Rh₃Si (I4/mcm), In atom occupying a Si lattice site, substituted fraction x = 1/8
functional: HSE06
substitution energy: 2.3 eV

HfN₂Nb (P-6m2), P atom occupying a N lattice site (next to 3 Hf and 3 Nb), substituted fraction x = 1/24
functional: optB86b-vdW
remark: doubtful: it includes the strain energy of another functional's geometry
substitution energy: 3.7 eV

ordered In₀.₅Ga₀.₁₂₅Al₀.₃₇₅Sb (R3m), Cd atom occupying an In lattice site (site 1 of 2), substituted fraction x = 1/8
functional: PET-MAD-S 1.6 (machine-learned potential)
substitution energy: 0.4 eV

Mg2Zn4Se3Te3 (Cm), Sb substituting for Te (next to 4 Zn), 1 in 9
functional: r²SCAN
remark: doubtful
substitution energy: 1.7 eV

Hf₄Se₁₀Ta (P-1), Ti atom occupying a Hf lattice site (site 1 of 2), substituted fraction x = 1/8
functional: PET-MAD-S 1.6 (machine-learned potential)
remark: doubtful: it includes the strain energy of another functional's geometry
substitution energy: 0.8 eV

thortveitite-type indium digermanate, Y atom occupying an In lattice site, substituted fraction x = 1/6
functional: LDA
remark: doubtful: it includes the strain energy of another functional's geometry
substitution energy: -5.6 eV

L12 PdCu3 (Pm-3m), Ag substituting for Pd, 1 in 8
functional: r²SCAN
substitution energy: 0.6 eV

Cu₃SbTe₄ (Pmn2₁), Bi atom occupying a Sb lattice site, substituted fraction x = 1/4
functional: PBEsol
substitution energy: -0.1 eV

half-Heusler HfRhAs (F-43m), Sc substituting for Hf, 1 in 8
functional: MACE-MPA-0 (machine-learned potential)
substitution energy: -0.3 eV

HfZrMoZn (P4mm), V substituting for Zr, 1 in 8
functional: PBEsol
substitution energy: 0.6 eV

TiAu4 (C2/m), In substituting for Au, 1 in 24
functional: HSE06
substitution energy: 0.8 eV

ordered In₀.₇₅Ga₀.₂₅S (P2/m), As atom occupying a S lattice site (site 1 of 4), substituted fraction x = 1/16
functional: N12
remark: doubtful: it includes the strain energy of another functional's geometry
substitution energy: 1.9 eV

1T-TiSe2 (P-3m1), Pb substituting for Ti, 1 in 9
functional: mBEEF
remark: doubtful: it includes the strain energy of another functional's geometry
substitution energy: 4.1 eV

silver gallium ditelluride (I-42d), W atom occupying an Ag lattice site, substituted fraction x = 1/8
functional: r2SCAN+rVV10
substitution energy: 4.2 eV

Al₂Ga₄P₃Sb₃ (Pm), B atom occupying a Ga lattice site (next to 1 P and 3 Sb), substituted fraction x = 1/8
functional: r²SCAN
substitution energy: 1.2 eV

AlAs₅Ga₆P₂ (Cm), Zn atom occupying a Ga lattice site (site 6 of 6), substituted fraction x = 1/12
functional: SG4
remark: doubtful: it includes the strain energy of another functional's geometry
substitution energy: 0.8 eV

MgGeP2 (I-42d), Sn substituting for P, 1 in 16
functional: BLYP
remark: doubtful: it includes the strain energy of another functional's geometry
substitution energy: 1.9 eV

Heusler Co₂MnSi (Fm-3m), Be atom occupying a Co lattice site, substituted fraction x = 1/16
functional: PET-OMat-S (machine-learned potential)
substitution energy: 0.9 eV

tetragonal barium tungsten oxide, Bi atom occupying a W lattice site, substituted fraction x = 1/4
functional: LDA
remark: doubtful: it includes the strain energy of another functional's geometry
substitution energy: 8.7 eV

Ca₂RuSi₂ (C2/m), Ge atom occupying a Si lattice site (3-fold site), substituted fraction x = 1/12
functional: PBEsol
substitution energy: 0.2 eV

CaGa₈Ni₄ (C2/m), Al atom occupying a Ni lattice site, substituted fraction x = 1/8
functional: HSE06
substitution energy: 1.0 eV

AgCdCuGeSe₄ (I-4), Au atom occupying a Cd lattice site, substituted fraction x = 1/4
functional: PBEsol
substitution energy: 1.4 eV

C₂TaZr (R-3m), Hf atom occupying a Zr lattice site, substituted fraction x = 1/8
functional: BEEF-vdW
remark: doubtful: it includes the strain energy of another functional's geometry
substitution energy: -0.2 eV

Cd₇Se₅Te₂ (R3m), Hg atom occupying a Cd lattice site (site 7 of 7), substituted fraction x = 1/21
functional: PBEsol
substitution energy: 0.7 eV

chalcopyrite zinc tin diphosphide (I-42d), W atom occupying a Sn lattice site, substituted fraction x = 1/8
functional: PBEsol
substitution energy: 2.0 eV

AuBNi₃Y (P-31m), Se atom occupying a B lattice site, substituted fraction x = 1/6
functional: SCAN+rVV10
remark: doubtful: it includes the strain energy of another functional's geometry
substitution energy: 1.6 eV

Y8Ge5Te (I-4), Pb substituting for Ge (site 1 of 2), 1 in 10
functional: TM
remark: doubtful: it includes the strain energy of another functional's geometry
substitution energy: 1.0 eV

Na2CdSnCl6 (R3), S substituting for Cl (site 1 of 2), 1 in 24
functional: PET-OMat-S (machine-learned potential)
substitution energy: 2.2 eV

ordered TiW₀.₅Mo₀.₅Te₄ (Pmm2), Cr atom occupying a Mo lattice site, substituted fraction x = 1/4
functional: PET-OMat-S (machine-learned potential)
remark: doubtful: it includes the strain energy of another functional's geometry
substitution energy: 0.1 eV

SrCu2Si2 (I4/mmm), Ag substituting for Cu, 1 in 10
functional: HSE06
substitution energy: 0.3 eV

Nb₄O₅ (P4₂/nmc), N atom occupying an O lattice site (site 1 of 2), substituted fraction x = 1/20
functional: r²SCAN
substitution energy: 2.9 eV

ordered In₀.₃₇₅Ga₀.₂₅Al₀.₃₇₅As (Cm), Cd atom occupying a Ga lattice site (site 1 of 2), substituted fraction x = 1/6
functional: MACE-MPA-0+D3(BJ) (machine-learned potential)
substitution energy: 0.7 eV